## NH2/α-quartz SiO2(0001) (bare, Si–O–Si-terminated), 0.70 intact molecules per nm²
ωB97M-V//r²SCAN+rVV10 results
remark: not checked against measurements
E_slab+ads − E_slab − E_ads,free: -0.16 eV